DFT results

compound  space group  system  functional  remark  surface energy per unit area [J/m^2]
HgAsP  Pna21  (111) surface  r2SCAN  may be polar  0.4